DFT results

trigonal HfTi2N3 in P-3m1 | LDA (VWN) | D(E) averaged from about 0.2 eV below to about 0.2 eV above EF: 0.356 states/eV per atom
rhombohedral ordered Mg0.5Cd0.5SnO3 in R3 | r2SCAN (remark: doubtful: it includes the strain energy of another functional's geometry) | E_f: -2.0 eV atom⁻¹
tetragonal ZrO2 (zirconia) in P42/nmc, (110) plane strained biaxially by +3% | B3LYP | calculated E_gap: 5.9 eV [measured: unstrained ZrO2 (tetragonal, P42/nmc): band gap 5.8 eV]
orthorhombic PbGe9 in Imm2 | AM05 (remark: doubtful: it includes the strain energy of another functional's geometry) | E_f: 0.1 eV atom⁻¹
BaSrZr2O6 in I-42m | MACE-MPA-0 (machine-learned potential) | average volume per atom: 15 A^3/atom
monoclinic MnFe7 in P2/m, (001) plane strained biaxially by +1% | MEAM (force field) | strain energy: 2.276 meV/atom | avg. in-plane stress (+ = tension): 3.057 GPa
tetragonal ordered InP0.5As0.5 in I-42d, uniaxial strain ε = +0.5% along [001] | GFN1-xTB (tight binding) | average volume per atom: 27 A^3/atom
rhombohedral NiO (nickel oxide) in R-3m, uniaxial strain ε = -2.4% along [0001] | rigid-ion Morse (force field) | strain energy: 4.785 meV/atom | uniaxial stress σ (positive in tension): -6.833 GPa
beta-NaS in P63/mmc | HSE06@PBE | calculated minimum direct band gap: 2.259 eV
Mo2SeS3, sheet, +1.6% uniaxial strain along a shortest lattice vector, other dimensions held | HSE06@PBE | electron affinity: 3.7 eV
AuZn3 in R-3m | PBEsol | D(E) averaged from about 0.2 eV below to about 0.2 eV above EF: 0.275 states/eV per atom
tetragonal CuAlO2 (copper aluminum oxide) in P4mm | PBEsol+U | D(E) averaged from about 0.2 eV below to about 0.2 eV above EF: 0.117 states/eV per atom
ZnSiO3 in Cm | PBEsol (remark: doubtful) | mh* (harmonic average over directions): 1.375 mₑ
tetragonal ZrS2 (zirconium disulfide) in P42/nmc | GW (G0W0 from PBE) | calculated E_gap: 1.5 eV [measured: ZrS2 (1T, P-3m1): band gap 1.68 eV]
orthorhombic ordered Hf0.5Ti0.5N in Pmmn, +1.5% biaxial strain in (001), no Poisson relaxation | r2SCAN | D(E) averaged from about 0.2 eV below to about 0.2 eV above EF: 0.376 states/eV per atom
trigonal GaAl2N3 in P3m1 | r2SCAN | E_f: -1.3 eV atom⁻¹